Computed values

| compound | system | method | remark | result |
|---|---|---|---|---|
| amorphous SiO2 with 4.1 OH/nm² | reaction O-H* + Si(NCO)4 → O-Si(NCO)3* + HNCO, 10 Pa gas pressure, 1.45 nm² cell | transition-state theory on ωB97M-V//r2SCAN+rVV10 | not checked against measurements; one patch of a glass that a learned potential made; the slab has a lower form | Ea for desorption of the gaseous product (Arrhenius, 250 °C) 0.46 eV; common logarithm of k_des in s⁻¹ for the volatile product at 250 °C 12.4 |
| pristine (100) surface of TiN | reaction [C2H3O2]* + Mo(PhEt)2 → [C2H3O2]Mo(PhEt)* + PhEt (Mo(PhEt)2 = bis(ethylbenzene)molybdenum) at a full inhibitor layer of acetic acid (bound by AcOH → C2H3O2* + ½ H2; 5.6 per nm²), 10 Pa gas pressure, 1.78 nm² cell | transition-state theory on rev-vdW-DF2//r2SCAN+rVV10 | not checked against measurements; with estimated vibrations | Ea for desorption of the gaseous product (Arrhenius, 250 °C) 0.44 eV; common logarithm of k_des in s⁻¹ for the volatile product at 250 °C 11.9 |
| amorphous Al2O3 with 7.2 OH/nm² | reaction O-H* + SiMe2(nOct)(NMe2) → O-SiMe2(nOct)* + HNMe2 (SiMe2(nOct)(NMe2) = (dimethylamino)dimethyl(octyl)silane), 10 Pa gas pressure, 2.22 nm² cell | transition-state theory on optB88-vdW//r2SCAN+rVV10 | not checked against measurements; one patch of a glass that a learned potential made; the slab has a lower form | Ea for desorption of the gaseous product (Arrhenius, 250 °C) 0.50 eV; common logarithm of k_des in s⁻¹ for the volatile product at 250 °C 11.4 |
| amorphous Si3N4 film surface with NH2 and NH site densities of 4.3 and 4.3 nm⁻², respectively | reaction N-H* + SiHCl3 → N-SiHCl2* + HCl, 10 Pa gas pressure, 1.16 nm² cell | transition-state theory on HSE06-D3(BJ)//r2SCAN+rVV10 | not checked against measurements; its edge-sharing tetrahedra may be unusually reactive; one patch of a glass that a learned potential made; the adsorbed by-product has given its proton to another atom; the slab has a lower form | Ea for desorption of the gaseous product (Arrhenius, 250 °C) 0.74 eV; common logarithm of k_des in s⁻¹ for the volatile product at 250 °C 9.3 |
| amorphous TiO2 with 4.1 OH/nm² | reaction O-H* + Ru(EtCp)2 → O-Ru(EtCp)* + EtCpH (Ru(EtCp)2 = bis(ethylcyclopentadienyl)ruthenium) at a full inhibitor layer of 3-hexyne (bound by hexyne + H* → C6H11*; 2.7 per nm²), less one molecule per cell,, 10 Pa gas pressure, 1.46 nm² cell | transition-state theory on HSE06-D3(BJ)//r2SCAN+rVV10 | not checked against measurements; one patch of a glass that a learned potential made; the separated products may be too high; with estimated vibrations | Ea for desorption of the gaseous product (Arrhenius, 250 °C) 1.19 eV; common logarithm of k_des in s⁻¹ for the volatile product at 250 °C 6.8 |
| Si0.5Ge0.5(100)(2×1) at 1 ML H coverage (one H on each dimer atom) | reaction Ge-H* + Hf(NMe2)4 → Ge-Hf(NMe2)3* + HNMe2 (Hf(NMe2)4 = tetrakis(dimethylamido)hafnium), 10 Pa gas pressure, 1.22 nm² cell | transition-state theory on rev-vdW-DF2//r2SCAN+rVV10 | not checked against measurements; one random arrangement of the alloy | Ea for desorption of the gaseous product (Arrhenius, 250 °C) 0.53 eV; common logarithm of k_des in s⁻¹ for the volatile product at 250 °C 13.0 |
| amorphous WO3, OH coverage 4.1 nm⁻² (native WOx model) | reaction O-H* + Hf(NEtMe)4 → O-Hf(NEtMe)3* + HNEtMe (Hf(NEtMe)4 = tetrakis(ethylmethylamido)hafnium), 10 Pa gas pressure, 1.46 nm² cell | transition-state theory on optB88-vdW//r2SCAN+rVV10 | not checked against measurements; an upper limit; one patch of a glass that a learned potential made | Ea for desorption of the gaseous product (Arrhenius, 250 °C) 0.89 eV; common logarithm of k_des in s⁻¹ for the volatile product at 250 °C 10.5 |
| amorphous HfO2 with 6.7 OH per nm² | reaction [C2H5S]* + HfCp(NMe2)3 → NMe2* + [C2H5S]Hf(C5H5)(NMe2)2 (HfCp(NMe2)3 = (cyclopentadienyl)tris(dimethylamido)hafnium) at a full inhibitor layer of ethanethiol (bound by EtSH + OH* → C2H5S* + H2O; 3.3 per nm²), less one molecule per cell,, 1.19 nm² cell, gas at 10 Pa | transition-state theory on r2SCAN+rVV10 | not checked against measurements; one patch of a glass that a learned potential made; the separated products may be too high; with estimated vibrations | Ea for desorption of the gaseous product (Arrhenius, 250 °C) 1.10 eV; log10 A (s⁻¹) for desorption of the gaseous product at 250 °C 23.3; common logarithm of k_des in s⁻¹ for the volatile product at 250 °C 12.7 |
| 4H-SiC(0001), with one OH on each top Si atom | reaction Mo(CO)6 → Mo(CO)5* + CO, 0.98 nm² cell, gas at 10 Pa | transition-state theory on optB88-vdW//r2SCAN+rVV10 | not checked against measurements; on the hexagonally stacked one of this polytype's two terraces | Ea for desorption of the gaseous product (Arrhenius, 250 °C) 0.12 eV; common logarithm of k_des in s⁻¹ for the volatile product at 250 °C 12.6 |
| amorphous Si2N2O functionalized with NH2 at 1.7/nm², OH at 3.4/nm² and NH at 3.4/nm² | reaction Ru(tmm)(CO)3 → Ru(tmm)(CO)2* + CO (Ru(tmm)(CO)3 = tricarbonyl(trimethylenemethane)ruthenium), 10 Pa gas pressure, 1.18 nm² cell | transition-state theory on r2SCAN+rVV10 | not checked against measurements; its edge-sharing tetrahedra may be unusually reactive; one patch of a glass that a learned potential made; the slab has a lower form; with estimated vibrations | Ea for desorption of the gaseous product (Arrhenius, 250 °C) 0.21 eV; log10 A (s⁻¹) for desorption of the gaseous product at 250 °C 13.4; common logarithm of k_des in s⁻¹ for the volatile product at 250 °C 11.3 |
| amorphous InGaZnO4 with 6.9 OH/nm² | reaction OH* + aniline → NHPh* + H2O, 10 Pa gas pressure, 1.16 nm² cell | transition-state theory on optB88-vdW//r2SCAN+rVV10 | not checked against measurements; one patch of a glass that a learned potential made; other bonds change too; the slab has a lower form | Ea for desorption of the gaseous product (Arrhenius, 250 °C) 0.89 eV; common logarithm of k_des in s⁻¹ for the volatile product at 250 °C 8.6 |
| monoclinic ZrO2(-111), hydroxylated (4.5 bridging OH per nm²) | reaction O-H* + HfCl4 → O-HfCl3* + HCl, 10 Pa gas pressure, 1.33 nm² cell | transition-state theory on HSE06-D3(BJ)//r2SCAN+rVV10 | not checked against measurements; with estimated vibrations | Ea for desorption of the gaseous product (Arrhenius, 250 °C) 0.55 eV; common logarithm of k_des in s⁻¹ for the volatile product at 250 °C 9.9 |
| amorphous Ta2O5 with 4.7 OH per nm² | reaction O-H* + Mo(NtBu)2(NMe2)2 → O-Mo(NtBu)2(NMe2)* + HNMe2 (Mo(NtBu)2(NMe2)2 = bis(tert-butylimido)bis(dimethylamido)molybdenum), 1.27 nm² cell, gas at 10 Pa | transition-state theory on r2SCAN+rVV10 | not checked against measurements; a lower, reacted state exists; an upper limit; one patch of a glass that a learned potential made; the slab has a lower form | Ea for desorption of the gaseous product (Arrhenius, 250 °C) 0.86 eV; log10 A (s⁻¹) for desorption of the gaseous product at 250 °C 18.4; common logarithm of k_des in s⁻¹ for the volatile product at 250 °C 10.1 |
| amorphous MoO3 with 4.1 OH/nm² (model of the native oxide on Mo) | reaction C3H9OSi* + H2O → C3H10OSi + OH* at a full inhibitor layer of (dimethylamino)trimethylsilane (bound by SiMe3(NMe2) + H* → SiC3H9* + C2H7N; 2.7 per nm²), 10 Pa gas pressure, 1.46 nm² cell | transition-state theory on r2SCAN+rVV10 | this method missed its lab check on layers' densities and losses; one patch of a glass that a learned potential made | Ea for desorption of the gaseous product (Arrhenius, 250 °C) 0.69 eV; log10 A (s⁻¹) for desorption of the gaseous product at 250 °C 18.8; common logarithm of k_des in s⁻¹ for the volatile product at 250 °C 12.1 |